Simulation summary

We ran r2SCAN+D3(BJ) on Bi3AsS3Te3 (Pm, #6) (fixed Bi3SbS3Te3 cell) and found that its lowest Γ-point phonon frequency excluding acoustic modes (imaginary reported as negative) is -161.0 1/cm.
When Cd3Zn2Se2Te3 (Imm2) (-1% biaxial strain in the (010) plane) is calculated with HSE06, the lowest Γ-point phonon frequency excluding acoustic modes (imaginary reported as negative) is 30.13 1/cm.